Calculated properties

DFT (r2SCAN) gives V4CN (C2/m) an average nearest-neighbor distance at the 3-coordinate V site of 2.003 Å.